Computed values

According to Boltzmann equation in the hybrid HSE06, Ni2(AsO4)F (Cc) (temperature: 300) (remark: without scattering by spins) has a mean lattice thermal conductivity at 300 K by the Boltzmann equation in HSE06 of 4.37 W/(m K), a lattice thermal conductivity in its worst direction at 300 K by the Boltzmann equation in HSE06 of 3.91 W/(m K) and a ratio of the best direction's lattice thermal conductivity to the worst's at 300 K by the Boltzmann equation in HSE06 of 1.18. At the phonons at Γ and the response to a field (r²SCAN+rVV10) level, ordered Rb0.5Na0.5SnSb (P3m1, #156) (temperature: 600, bands: hse06, carriers: electrons, doping: 19) shows a static permittivity, as AMSET was given it of 13.8 and a polar phonon's effective energy of 15 meV.